formula; method; remark; 0 K dissociation energy [eV]
gas-phase dissociation ZnEt(NHMe)⁺ → ZnEt⁺ + NHMe; ωB97M-V//ωB97X-D3(BJ); not checked against measurements; 2.38